Calculated properties

With HSE06, we obtain for YScO3 in Pmn21 a G_Hill of 55.74 GPa, a Young's modulus (Voigt–Reuss–Hill average) of 149.3 GPa, a Sc2O3–Y2O3 mixing energy (Pnma endmembers as reference) of 34.62 meV atom⁻¹, a Voigt-Reuss-Hill Poisson ratio ν_VRH of 0.339, a longitudinal sound velocity v_l (polycrystalline) of 6.635 km/s and a S-wave velocity of the polycrystalline material of 3.274 km/s.
With HSE06, we obtain for a neutral V(Br) center (site 1 of 3) in K2CuBr3 in Pnma (48-atom supercell, referenced to the pure elements) (remark: doubtful: it includes the strain energy of another functional's geometry) an energy of formation of 3.84 eV.